Computed values

* am-HfO2 with a surface F concentration of 6.7 at./nm², surface Hf atom (bonded to 5 O and F, and to C of the adsorbate; 3.3 Å below the adsorbate-free surface's top heavy atom) beside intact adsorbed GaMe3, coverage 0.84 per nm²: r2SCAN ΔSCF on r2SCAN+rVV10 geometries (remark: its lab check passed, but had no case like this; one small patch, and a learned potential made the glass; the surface is metastable, as it has a lower form; its calibration, in a metal, may not carry over; less sure for a transition metal in a compound) core-level Hf 4f7/2 binding energy (from the vacuum level of the adsorbate-free surface, calibrated to one measured line) 22.66 eV
* Si-terminated bare CoSi2(111) surface (outermost trilayer Si-Co-Si), Hf atom (bonded to 3 N and C, and to 3 Co and Si of the surface) of intact adsorbed HfCp(NMe2)3, coverage 0.91 per nm²: r2SCAN ΔSCF on r2SCAN+rVV10 geometries (remark: its lab check passed, but had no case like this; partly dissociated, with a bond stretched by over 18%; its calibration, in a metal, may not carry over; less sure for a transition metal in a compound) core-level Hf 4f7/2 binding energy (from the Fermi level, calibrated to one measured line) 15.93 eV
* Ru(0001)-(1×1)-H with H in all fcc hollows, Hf atom (in C8H21HfO4; bonded to 4 O, and to 3 Ru of the surface) of reacted Hf(OEt)4 (turned into C8H21HfO4 (with H from the slab, on Ru)), coverage 0.63 per nm²: r2SCAN ΔSCF on r2SCAN+rVV10 geometries (remark: its lab check passed, but had no case like this; its calibration, in a metal, may not carry over; other products may be lower; less sure for a transition metal in a compound) core-level Hf 4f7/2 binding energy (from the Fermi level, calibrated to one measured line) 15.53 eV
* AlN(0001) surface with 3/4 of the topmost Al atoms terminated by OH and the remaining 1/4 by H2O, Hf atom (in C8H26HfN4; bonded to 4 N, and to O of the surface) of reacted Hf(NMe2)4 (turned into C8H26HfN4 (with H2 from the slab, on O)), coverage 1.00 per nm²: PBEsol ΔSCF on r2SCAN+rVV10 geometries (remark: its lab check passed, but had no case like this; the slab has an unscreened polarization field; the surface is metastable, as it has a lower form; the slab's own field lowers the top's lines by roughly 0.55 eV against the substrate's; its calibration, in a metal, may not carry over; other products may be lower; less sure for a transition metal in a compound) core-level Hf 4f7/2 binding energy (from the vacuum level of the adsorbate-free surface, calibrated to one measured line) 21.57 eV